DFT results

At the DFT (PBEsol) level, a CuAuSn(001) slab (I4/mmm) (19.2 Å film) shows a WF of 4.62 eV.